First-principles data

## amorphous phase of In-Ga-Zn-O with 1:1:2 cation stoichiometry, O atom (bonded to 1 In, 1 Ga and 1 Zn; 3.89 Å from the defect) at an O vacancy (charge +2; the missing O was bonded to 1 In, 1 Ga and 1 Zn; nearest metals In at 2.2 Å, Ga at 2.3 Å, Zn at 2.4 Å, Zn at 3.2 Å and Zn at 3.3 Å)
LAK on r2SCAN geometries results
remark: such values missed their lab check; a learned potential made the glass
¹⁷O quadrupolar coupling constant C_Q: 4.86 MHz

## amorphous In-Zn-O with In:Zn = 1:2, O atom (neighbours Zn at 1.92 Å (which has 4 O), In at 2.08 Å (4 O), In at 2.15 Å (5 O), Zn at 2.19 Å (5 O); 3.19 Å from the defect) at interstitial H (charge -1; as H on metal; nearest metals In at 1.8 Å, Zn at 1.9 Å, Zn at 2.1 Å, In at 2.9 Å and In at 2.9 Å)
LAK on r2SCAN geometries results
remark: such values missed their lab check; a learned potential made the glass; usually not the lowest form at this charge; the sign means little, as η is near 1
¹⁷O quadrupolar coupling constant C_Q: -1.43 MHz
quadrupolar asymmetry: 0.79

## amorphous phase of In-Ga-Zn-O with 2:1:2 cation stoichiometry, O atom (bonded to 1 In, 1 Ga and 1 Zn at 1.83 to 2.11 Å), no defects, quench #6
LAK on r2SCAN geometries results
remark: such values missed their lab check; a learned potential made the glass
¹⁷O quadrupolar coupling constant C_Q: 4.11 MHz

## amorphous In-Ga-O with In:Ga = 1:2, O atom (bonded to 1 In and 2 Ga; 3.88 Å from the defect) at interstitial H (charge +1; as a hydroxyl; nearest metals Ga at 2.4 Å, In at 2.8 Å, Ga at 2.8 Å, In at 3.0 Å and Ga at 3.1 Å)
LAK on r2SCAN geometries results
remark: such values missed their lab check; a learned potential made the glass
¹⁷O quadrupolar coupling constant C_Q: 5.67 MHz

## amorphous Ga-Zn-O with Ga:Zn = 5:1, O atom (bonded to 3 Ga; 1.81 Å from the defect) at an O vacancy (charge +2; the missing O was bonded to 3 Ga; nearest metals Ga at 2.2 Å, Ga at 2.4 Å, Ga at 2.5 Å, Ga at 2.5 Å and Ga at 2.8 Å)
HSE06 on r2SCAN geometries results
remark: such values missed their lab check; a learned potential made the glass; includes a lasting rearrangement of the glass
¹⁷O quadrupolar coupling constant C_Q: 3.35 MHz

## amorphous Ga-Zn-O with Ga:Zn = 2:1, O atom (bonded to 3 Ga; 3.06 Å from the defect) at interstitial H (charge -1; as a hydroxyl; nearest metals Ga at 2.5 Å, Zn at 2.5 Å, Zn at 2.5 Å, Zn at 2.6 Å and Ga at 2.7 Å)
HSE06 on r2SCAN geometries results
remark: such values missed their lab check; a learned potential made the glass; metals trap two of the electrons; includes a lasting rearrangement of the glass
¹⁷O quadrupolar coupling constant C_Q: 5.65 MHz

## Ga2O3 with an amorphous structure, O atom (bonded to 3 Ga at 1.83 to 1.98 Å) (the lower in coupling of 2 such), no defects, quench #8
r2SCAN with semicore states results
remark: such values missed their lab check; a learned potential made the glass
¹⁷O quadrupolar coupling constant C_Q: 4.30 MHz

## amorphous phase of In-Ga-Zn-O with 3:2:1 cation stoichiometry, O atom (bonded to 1 In and 2 Ga; 3.09 Å from the defect) at an O vacancy holding one H (charge +1; as H on metal; the missing O was bonded to 2 In, 1 Ga and 1 Zn; nearest metals Ga at 1.9 Å, Zn at 2.1 Å, In at 2.3 Å, In at 2.7 Å and In at 3.2 Å)
LAK on r2SCAN geometries results
remark: such values missed their lab check; a learned potential made the glass
¹⁷O quadrupolar coupling constant C_Q: 5.52 MHz